* hexagonal La2O3 (space group No. 164), oxygen divacancy (V_{O}–V_{O}), charge -3, spin 3/2, on the O site with 4 La at a mean 2.39 Å and the O site with 4 La at a mean 2.39 Å, about C2h symmetry, nucleus: La with 5 O at 2.40 to 2.90 Å, with the most spin, mean of 2 alike: PBEsol on HSE06 geometries (remark: hardly checked against measurements for such a metal; the ground state is unsure; the orbital term is left out, and may be large; the isotropic part lacks core polarization) A_iso(¹³⁹La) 117 MHz, anisotropic HF constant b of ¹³⁹La (defined by A∥ = a + 2b) 4.84 MHz